Computed values

orthorhombic CuNa2As (Cmcm, orthorhombic), -1% [001] uniaxial strain by r²SCANh → average volume per atom 20.6 Å³ per atom
monoclinic TaCa4SbN6 (C2, monoclinic) by EV93 → direction-averaged hole mass mh (harmonic mean) 0.561 mₑ
Hg5S2Se2Te (R3m) by TM → calculated E_gap 0.00 eV
tetragonal Ir2TiCaGe (I-4m2, tetragonal) by PET-OMat-S (machine-learned potential) → G_VRH 31.99 GPa, VRH Young's modulus 88.46 GPa, C11 140.9 GPa, C12 108.6 GPa, C13 110.9 GPa, C33 212.0 GPa
orthorhombic MoNb (Cmm2, orthorhombic) by PET-OMAD-S (machine-learned potential) → formation enthalpy -0.04 eV per atom
tetragonal PtLaSi3 (I4mm, tetragonal) by rev-vdW-DF2 → average volume per atom 18.6 Å³ per atom
orthorhombic NaKRbFrOBr2 (Imm2, orthorhombic) by GGA-PBEsol → static k value 10.0
Mg2Ga3 (R-3m) by PET-OMat-S (machine-learned potential) → C44 17.64 GPa, isotropic Poisson ratio (VRH) 0.371, longitudinal sound velocity vl (polycrystalline) 3.519 km s⁻¹, polycrystalline shear wave velocity 1.593 km s⁻¹, θD from elastic constants 198.0 K
Ruddlesden–Popper Cd2Cs3Cl7 by GGA-PBEsol → calculated direct band gap 2.910 eV
monoclinic SnPbTeSe (P21/m, monoclinic), under +2.4% shear between [100] and [010] by GGA-PBEsol → lowest optical phonon frequency at Γ (imaginary shown as negative) 29.15 cm^-1
alpha-ThSi2-type lanthanum digermanide by AM05 → DOS within ~0.2 eV of EF 0.377 states/eV per atom
SrZrPd2 (P4/mmm) by GGA-PBEsol → bulk resistivity at room temperature 18.7 μΩ·cm
orthorhombic ZnCuCl3 (Cmc21, orthorhombic) by HSE06+D3(BJ) → calculated direct band gap 3.245 eV, direction-averaged hole mass mh (harmonic mean) 3.458 mₑ
rhombohedral Lu2NS (R3m, rhombohedral) by PET-OMat-S (machine-learned potential) → G_VRH 80.24 GPa, VRH Young's modulus 195.6 GPa, C11 219.6 GPa, C12 58.42 GPa, C13 61.51 GPa, C33 243.6 GPa
rhombohedral ordered In0.5Ga0.5S (R3m, rhombohedral) by r²SCAN+D3(BJ) (remark: without LO-TO splitting) → maximum zone-center phonon frequency (no LO-TO splitting) 340 cm^-1
hexagonal CuLuGe (P63mc, hexagonal) by r²SCAN+SOC → DOS within ~0.2 eV of EF 0.118 states/eV per atom
trigonal In2AuCu2 (P3m1, trigonal), keeping the Ni2AuIn2 lattice by GGA-PBEsol → product of resistivity and electron mean free path along the c direction 14.83 10⁻¹⁶ Ω m²
tetragonal Mo4Ta (I4/mmm, tetragonal) by mBEEF → DOS within ~0.2 eV of EF 0.439 states/eV per atom
rhombohedral YCsSTe (R3m, rhombohedral) by WC → direction-averaged hole mass mh (harmonic mean) 0.385 mₑ
tetragonal SnCdAu2Te4 (I-42m, tetragonal) by LAK (remark: doubtful: it includes the strain energy of another functional's geometry) → formation enthalpy -0.25 eV per atom
trigonal Sr3Se2Te (P-3m1, trigonal) by r²SCAN → direction-averaged hole mass mh (harmonic mean) 0.499 mₑ, G_VRH 27.03 GPa, VRH Young's modulus 66.49 GPa, C11 74.71 GPa, C12 20.86 GPa
trigonal MgSrSbH (P3m1, trigonal) by GGA-PBEsol → static k value 18.7
monoclinic Mg2Ba3As4 (C2/m, monoclinic), 4.5 GPa by r²SCAN → unit-cell parameter a 16.72 angstrom, unit-cell parameter b 4.466 angstrom, cell parameter along the c axis 7.094 angstrom, crystal density 5.147 g cm⁻³, mean nearest-neighbour distance 2.795 angstrom, shortest bond length from Ba to its first coordination sphere 3.215 angstrom
tetragonal Au2KRbC4 (P-4m2, tetragonal) by GGA-PBEsol (remark: doubtful) → direction-averaged hole mass mh (harmonic mean) 0.690 mₑ